DFT results

According to HSE06, the strontium terbium rhodium oxide Sr$_3$TbRhO$_6$ (R-3c) (remark: 4f levels left out) has a theoretical min. direct gap of 4.13 eV.

At the r2SCAN+rVV10 level, the rubidium sodium gold antimonide RbNa$_3$Au$_2$Sb$_2$ (Pm) shows a theoretical min. direct gap of 0.92 eV and a theoretical electronic band gap E$_g$ with SOC included of 0.48 eV.

According to HSE06, the thallium yttrium bismuth sulfide Tl$_3$YBi$_2$S$_6$ (C2/m) has a theoretical min. direct gap of 1.96 eV, a theoretical electronic band gap E$_g$ with SOC included of 1.16 eV and a theoretical lowest direct bandgap including spin-orbit interaction of 1.57 eV.

At the HSE06 level, the potassium silver fluoride KAgF$_4$ (I4/mcm) shows a theoretical min. direct gap of 3.98 eV and a theoretical electronic band gap E$_g$ with SOC included of 3.84 eV.

According to HSE06, Li$_2$SrGeTe$_4$ (I-42m) has a theoretical min. direct gap of 0.74 eV, a theoretical electronic band gap E$_g$ with SOC included of 0.74 eV and a theoretical lowest direct bandgap including spin-orbit interaction of 0.74 eV.

At the HSE06 level, the cesium mercury fluoride CsHgF$_4$ (C2/c) shows a theoretical min. direct gap of 2.36 eV and a theoretical electronic band gap E$_g$ with SOC included of 2.30 eV.

According to r2SCAN, the magnesium tungsten molybdenum nitride Mg$_2$WMoN$_4$ (P-6m2) has a theoretical min. direct gap of 1.72 eV and a theoretical electronic band gap E$_g$ with SOC included of 0.68 eV.

At the HSE06 level, BaTbPuO6 (P-31c) (remark: 4f levels left out) shows a theoretical min. direct gap of 3.28 eV.